| Compound | Symmetry | Method | Wavelength (dip in reflectance) [nm] | Reflectance (dip in reflectance) [%] |
|---|---|---|---|---|
| YMgAu4Ga2 | R-3m | r2SCAN | 450 | 54 |